DFT results

crystal  space group  system  method  remark  result
Ru(0001) (clean surface)  -  MoO2Br2 adsorbed, 1.01 nm² cell, gas at 10 Pa  transition-state theory on r2SCAN+rVV10  the adsorbed molecule has a nearly broken bond  log10 θeq of the intact molecule at 250 °C, neglecting reactions 0.0
bcc-W(001)/O/bcc-W(001) with an interfacial O areal density of 14.9 nm⁻²  -  listed from the bottom up, close-packed rows parallel  PBEsol with spin–orbit coupling + Landauer transport  the same calculation in r2SCAN missed its lab check on sharp joins of pure metals; an idealized interface  AR 4.05 fΩ m²; electron reflection coefficient R (mean) 76.8 %; area-normalized Landauer conductance 0.1899 ×10¹⁵ S/m²
an isolated pair of neutral Zr and Ag atoms  -  lowest electronic state found  scalar-relativistic r2SCAN  -  highest occupied molecular orbital energy at a separation of 1.3 Å -3.75 eV; highest occupied molecular orbital energy at a separation of 1.4 Å -3.61 eV; highest occupied molecular orbital energy at a separation of 1.5 Å -3.54 eV; highest occupied molecular orbital energy at a separation of 1.6 Å -3.46 eV; highest occupied molecular orbital energy at a separation of 1.8 Å -3.60 eV; highest occupied molecular orbital energy at a separation of 2 Å -3.60 eV
hydroxylated monoclinic HfO2 (-111) facet with 2.3 terminal OH and 2.3 μ-OH groups per nm²  -  Cl atom (bonded to Mo, and to Hf of the surface; Cl-Mo 2.46 Å, Cl-surface Hf 2.72 Å) of intact adsorbed MoOCl4, coverage 0.76 per nm²  r2SCAN on r2SCAN+rVV10 geometries  partly dissociated, with a bond stretched by over 18%; a bond of the surface opens  ground-state q_Bader(Cl) -0.57 e; final-state partial charge on Cl from Bader analysis, including the charge of the core hole 0.04 e; gain in QTAIM electron population of the adsorbate due to the core hole (exaggerates the charge transfer) 0.20
W vacancy on Si-terminated W5Si3-type W5Si3(110)  -  ideal cut  GGA-PBEsol  the same calculation in r2SCAN missed its lab check on pure metals' adatoms; its lowest form is Si vacancy plus Si on W's site; may not be converged with the cell's size; another, rearranged cut of this plane is lower  migration energy along [001] 4.35 eV; activation energy Q for [001] diffusion, formation plus migration, at exact stoichiometry and 300 °C 6.09 eV; E‡ for migration parallel to [001], relative to the unreconstructed defect configuration 4.21 eV
aluminum (Al)  Fm-3m, no. 225  impurity-diffusion jump of one antimony atom into a neighboring aluminum vacancy, 2.83 Å jump with fractional vector 0, 0.5, 0.5  RPBE + a wind-force scattering model  the same calculation in r2SCAN missed its lab check  wind effective charge–resistivity product K for current along the hop direction (negative if the atom is pushed with the electrons) -317 μΩ-cm
platinum silicide (PtSi)  Pnma, no. 62  Pt randomly substituted for Si, 3.0 per 100 lattice sites, or 6% of the Si sites  GGA-PBEsol  the perfect host distorts too  calculated density 13.0 g/cm^3; volume change relative to the perfect crystal with the same number of lattice sites (uncertainty at least 0.5 percentage points) 0.1 %
titanium nitride (TiN)  Fm-3m, no. 225  substitutional Fe impurity at the Ti site, rich limits set by the pure elements or spontaneous vacancies, ignoring other compounds  RPBE on r2SCAN geometries  not checked against measurements  dissolution energy of Fe from bulk Fe (Ti-rich) 2.61 eV; dissolution energy of Fe from bulk Fe (N-rich) 0.85 eV
gas-phase reaction Ge(tBu)Cl3 → GeHCl3 + Me2C=CH2  -  -  ωB97M-V//PBE0-D3(BJ)  not checked against measurements  ΔH_298K for the reaction 130.4 kJ mol⁻¹; reaction Gibbs free energy at 298 K and 1 bar 77 kJ mol⁻¹; reaction Gibbs free energy at 500 K and 1 bar 39 kJ mol⁻¹; reaction Gibbs free energy at 700 K and 1 bar 2 kJ mol⁻¹
amorphous phase of In-Ga-Zn-O with 3:1:2 cation stoichiometry  -  In atom (with a share of the trapped electrons; neighbours O at 2.23, 2.34, 2.36 and 2.60 Å; nearest metal In at 3.09 Å; 1.5 Å from the defect) at an O vacancy holding one H (charge -1; as H on metal; the missing O was bonded to 3 In; nearest metals In at 1.5 Å, In at 2.2 Å, Ga at 2.5 Å, In at 2.7 Å and In at 3.5 Å)  HSE06 ΔSCF on r2SCAN geometries  not checked against measurements; a learned potential made the glass; it may ionize in a larger cell; metals trap two of the electrons, and in HSE06 such forms are almost never as stable as charge +1; includes a lasting rearrangement of the glass; without the cell's charged background, about 0.2 eV higher per unit of positive charge  In 3d core-level binding energy shift relative to the In average in the defect-free film -0.43 eV
amorphous phase of In-Ga-Zn-O with 1:3:2 cation stoichiometry  -  Ga atom (bonded to 4 O; 2.79 Å from the defect) at interstitial H (charge -1; as a hydroxyl; nearest metals Zn at 2.4 Å, In at 2.7 Å, In at 2.8 Å, Ga at 2.8 Å and Ga at 3.0 Å)  r²SCAN  such values missed their lab check; a learned potential made the glass; it may ionize in a larger cell; metals trap two of the electrons, and in HSE06 such forms are almost never as stable as charge +1  ⁷¹Ga QCC (C_Q) 31.3 MHz; quadrupole asymmetry parameter η 0.46
tantalum dihydride (TaH2)  Fm-3m, no. 225  r2SCAN structure  r2SCAN + Boltzmann transport with a constant mean free path  this method missed its lab check  ordinary RH (295 K, B → 0) -1.71 ×10⁻¹⁰ m³/C
electron-impact fragmentation of TaH2Cl3 gas into the cation TaH2Cl2⁺ and the atomic anion Cl⁻  -  -  r2SCAN-D4//ωB97X-D3(BJ)  not checked against measurements  reaction threshold energy from thermochemistry at 0 K 8.41 eV
gaseous FeCpCl⁺  -  quartet, cation of: chloro(cyclopentadienyl)iron  ωB97M-V//ωB97X-D3(BJ)  a ground state's spin is unsure; spin-contaminated  sextet energy relative to the quartet (without ZPE) 0.10 eV; Eel(doublet) − Eel(quartet) 0.37 eV
Cu(111) (clean surface)  -  inhibitor layer of chlorotrimethylsilane (bound by SiMe3Cl → SiC3H9* + Cl*), 1.48 nm² cell  rev-vdW-DF2//r2SCAN+rVV10  r2SCAN+rVV10 missed its lab check on layers' densities and losses; this layer may not form  full-layer coverage, until sites run out or further molecules gain over 0.5 eV less than the first 2.0 molecules per nm²
amorphous In-Zn-O with In:Zn = 1:5  -  In atom (with a share of the trapped electrons; neighbours O at 2.13, 2.14, 2.14 and 2.21 Å; nearest metal Zn at 2.66 Å; 2.18 Å from the defect) at an O vacancy (charge 0; the missing O was bonded to 1 In and 3 Zn; nearest metals Zn at 1.6 Å, Zn at 1.7 Å, In at 2.2 Å, Zn at 2.6 Å and Zn at 3.1 Å)  LAK on r2SCAN geometries  such values missed their lab check, which had only other elements; a learned potential made the glass; the sign means little, as η is near 1  ¹¹⁵In NQCC (C_Q) -130 MHz; quadrupole asymmetry parameter η 0.99